Computed values

| crystal | system | functional | remark | Cu 2p3/2 core-electron binding energy (CEBE) from E_F on a scale anchored to one measured line [eV] | binding energy offset of the copper 2p3/2 photoemission peak from the substrate's own peak [eV] | Cu 2p3/2 BE shift from the substrate line (initial-state part only) [eV] | final-state contribution to the Cu 2p3/2 core-level shift relative to the substrate peak [eV] |
|---|---|---|---|---|---|---|---|
| pristine copper (111) substrate | surface Cu atom (bonded to H and 9 Cu; level with the adsorbate-free surface's top heavy atom; one of 3 alike) beside reacted GeH4 (split into GeH3 (on Cu) and H (on Cu)), at a coverage of 1.14/nm² | r2SCAN ΔSCF on r2SCAN+rVV10 geometries | its lab check passed, but had no case like this; other products may be lower | 932.69 | -0.11 | -0.17 | 0.06 |